Calculations on BiTaP4O14 [P2_1/c, #14] with r2SCAN yield an energy offset between the first and second valence bands of 0.00 eV.

Calculations on LiBaRu2O8 [C2/m] with r2SCAN yield a magnetization M of 0.25 μB/atom.

With r2SCAN+rVV10, we obtain for InTl2KBr4 [P2/m, #10] a K–Br nearest-neighbor distance of 3.25 Å, an In–Br nearest-neighbor distance of 3.28 Å and a Tl–Br nearest-neighbor distance of 3.30 Å.

Calculations on Pd2YSi2 [I4/mmm, #139] with r2SCAN yield a shear modulus μ of 59.5 GPa, an elastic modulus of 157 GPa, a Poisson coefficient of 0.32, a mass density of 7.00 g/cm³, a bulk modulus of elasticity of 140 GPa and an elastic anisotropy (universal index) of 0.29.

Calculations on Ni2CoTe4 [Imma] with r2SCAN yield a number of electrons in occupied 3d states per Ni atom of 8.9, an E_F-referenced center of mass of the occupied Ni 3d partial DOS of -2.21 eV, a number of electrons in occupied 3d states per Co atom of 8.0, an E_F-referenced center of mass of the occupied Co 3d partial DOS of -1.90 eV, a number of electrons in occupied 5s states per Te atom of 1.8 and an E_F-referenced center of mass of the occupied Te 5s partial DOS of -11.98 eV.

With r2SCAN+rVV10, we obtain for Sb-121 Mossbauer data on YSbTe [Pnma, #62] a Sb Mössbauer isomer shift with respect to InSb of -1.16 mm/s, an antimony nuclear quadrupole coupling e²Qq of 16.85 mm/s, a V_zz(Sb) of -38.4 ×10²¹ V/m² and an asymmetry parameter of the electric field gradient at Sb of 0.16.

With r2SCAN, we obtain for Na6Mg(SO4)4 [P21/c] an electron DOS mass m_de of 0.53 m_e, a N_c at 300 K of 9.7e+18 per cm³, an energy separation to the next conduction band of 1.63 eV, an effective mass of holes of 16 m_e, a valence band DOS mass of 14 m_e and an effective density of states at the valence band edge at 300 K of 1.3e+21 per cm³.

With HSE06, we obtain for Al2Ca3P4 [Pnnm, #58] a calculated band gap E_g of 1.65 eV.